Q: What does DFT (r2SCAN) give for LaNiSi (P-6m2)?
A: The E_f is -0.72 eV atom⁻¹.

Q: What does r²SCAN+U give for FeCr2V3(PO4)6 (#1)?
A: The E_f is -2.42 eV atom⁻¹.

Task: estimate the DFT (r2SCAN) result for Cu2AuIn4 (#166).
Answer: E_f -0.12 eV atom⁻¹

Q: What does DFT (r2SCAN) give for MgMnRh2C (#123)?
A: The E_f is -0.29 eV atom⁻¹.

Q: What does r²SCAN+U give for YBi3Cr4O12 (#6)?
A: The E_f is -2.19 eV atom⁻¹.

Task: estimate the DFT (r2SCAN) result for ScAu8Ga2 (#2).
Answer: E_f -0.29 eV atom⁻¹

Q: What does DFT (r2SCAN) give for Li2MnSnS4 (Pna21)?
A: The E_f is -1.08 eV atom⁻¹.

Task: estimate the DFT (r2SCAN) result for LaRe4GeSi (#38).
Answer: E_f -0.41 eV atom⁻¹

Task: estimate the r²SCAN+rVV10 result for SrAg2Te2 (C2/c).
Answer: E_f -0.77 eV atom⁻¹

Q: What does DFT (r2SCAN) give for CsSc(SO4)2 (#164)?
A: The E_f is -2.22 eV atom⁻¹.
Experiment gives CsSc(SO4)2 (phase not stated) a formation enthalpy of -2592 kJ/mol.

Q: What does DFT (r2SCAN) give for Zr2W4Zn3C3 (#15)?
A: The E_f is -0.30 eV atom⁻¹.

Q: What does DFT (r2SCAN) give for perovskite SrRhO3 (#62)?
A: The E_f is -1.83 eV atom⁻¹.

Task: estimate the DFT (r2SCAN) result for BaRhF5 (C2/c).
Answer: E_f -2.79 eV atom⁻¹

Task: estimate the DFT (r2SCAN) result for AcCoIO6 (#149).
Answer: E_f -1.60 eV atom⁻¹

Q: What does DFT (r2SCAN) give for Dion–Jacobson RbPrNb2O7 (#74)?
A: The E_f is -3.06 eV atom⁻¹.

Task: estimate the DFT (r2SCAN) result for SrLa4In5 (#123).
Answer: E_f -0.61 eV atom⁻¹